Ti2NbSi in P42/n, (100) surface by r2SCAN → workfunction 3.9 eV
(0 0 1) Ca4Mg3 surface in I4/mmm by r2SCAN → workfunction 2.9 eV